Ga2SbS4 (I4/m), (100) surface, 3.6 Å film / r²SCAN / density of states within about 0.2 eV of the Fermi level: 0.720 states/eV per atom
monoclinic V2ZrHf2Se10 (C2/m, #12), sheet, 2-layer / r2SCAN+rVV10 / work function: 5.9 eV
tetragonal In4YLa3 (P4/mmm, #123), Zn substitutional on In (8-fold site), substituted fraction x = 1/16 / r²SCAN / substitution energy: 0.6 eV
monoclinic W5Nb2Ta3 (P2/m, #10) / r²SCAN / lattice constant a: 2.794 Å / lattice constant b: 4.543 Å / lattice constant c: 13.23 Å / density: 16.32 g/cm³ / mean distance to the nearest neighbour: 2.781 Å / β of the conventional cell: 93.58 °